Calculated properties

Crystal, Symmetry, Method, Remark, Mixing energy relative to In₂Ga₂Se₃Te and In₂Ga₂Se₃S in the Fmm2 structure [meV per atom]
In₄Ga₄Se₆TeS, Amm2, MACE-MPA-0 (machine-learned potential), doubtful: the cell and its end members may not have kept one structure, 3.402